{"compound": "Ir on InAlAs2(110)", "method": "DFT-r2SCAN", "interface energy [J m⁻²]": 0.925}
{"compound": "R-3m TlBiS2(10-14) on Fm-3m SrS(100)", "method": "r2SCAN+rVV10", "W_sep [J m⁻²]": 0.895, "minimum interfacial distance [Å]": 2.94, "interface dipole barrier [eV]": 0.895}
{"compound": "face-centered cubic Au(111) deposited on orthorhombic Rb2P3(111)", "method": "r2SCAN+rVV10", "remark": "this method failed a lab check: work of separation", "W_sep [J m⁻²]": 0.746}
{"compound": "monolayer SnSe/TaS2 interface", "method": "r2SCAN+rVV10 with HSE06 band edges", "remark": "this method failed a lab check: a barrier's change between two contacts, against spectra", "electron barrier height [eV]": 1.55, "hole barrier height [eV]": -0.00712}
{"compound": "Pm-3m LaPd3(100) on Cmcm NbB(001)", "method": "r2SCAN+rVV10", "W_sep [J m⁻²]": 4.10, "minimum interfacial distance [Å]": 2.07, "contact potential Vc [eV]": 1.32}
{"compound": "1L-PtS2/1L-MoSSe", "method": "r2SCAN+rVV10", "areal binding energy [meV/Å²]": 16.3, "separation between the two sheets [Å]": 3.43, "interfacial dipole step ΔV [eV]": 0.0982}
{"compound": "tetragonal Ba4Sb2O(101) deposited on trigonal SiO2(10-10)", "method": "r2SCAN+rVV10", "minimum interfacial distance [Å]": 1.61}
{"compound": "Im-3m Mo(110) on Pnma MoO3(100)", "method": "r2SCAN+rVV10", "remark": "this method failed a lab check: work of separation", "W_sep [J m⁻²]": 2.57}
{"compound": "cubic Laves phase LuIr2(110) deposited on orthorhombic YAlO3(001)", "method": "r2SCAN+rVV10", "remark": "this method failed a lab check: work of separation", "W_sep [J m⁻²]": 3.30}
{"compound": "rock-salt NbN(100) deposited on cubic ZrN(100)", "method": "r2SCAN+rVV10", "W_sep [J m⁻²]": 3.94, "minimum interfacial distance [Å]": 2.19, "contact potential Vc [eV]": 0.912}
{"compound": "Fm-3m Au(110) on P42/mnm Bi2MgO6(110)", "method": "r2SCAN+rVV10 with HSE06 band edges", "remark": "this method failed a lab check: a barrier's change between two metals on one substrate", "electron barrier height [eV]": -0.865, "hole barrier height [eV]": 1.93}
{"compound": "Ga0.8125Al0.1875N/Al0.8125In0.1875N (substrate: Ga0.8125Al0.1875N(0001))", "method": "HSE06+SOC", "electron barrier from Ga0.8125Al0.1875N into Al0.8125In0.1875N [eV]": 0.0777, "calculated Eg(Al0.1875Ga0.8125N) [eV]": 3.60}
{"compound": "Fm-3m SnF3(110) on F-43m YNiBi(110), fit 2", "method": "r2SCAN+rVV10 with HSE06 band edges", "hole barrier from SnF3 into YNiBi [eV]": -2.69, "electron barrier from YNiBi into SnF3 [eV]": 1.06}
{"compound": "HfO2(110) (polar orthorhombic hafnia structure)/Ga(010) interface", "method": "r2SCAN+rVV10", "remark": "this method failed a lab check: a work of adhesion's change between two substrates", "W_sep [J m⁻²]": 1.09, "Wad (capped at 2γ_metal) [J m⁻²]": 1.09}
{"compound": "W5Si3-type V5Si3(100) deposited on tetragonal Ca4As2O(001)", "method": "r2SCAN+rVV10", "minimum interfacial distance [Å]": 2.67, "interface dipole barrier [eV]": 1.58}
{"compound": "a-Al2O3–Pt3Si interface", "method": "DFT-r2SCAN", "remark": "a learned potential made the glass; this method failed a lab check: effective work function on HfO₂", "effective work function (EWF) [eV]": 5.05}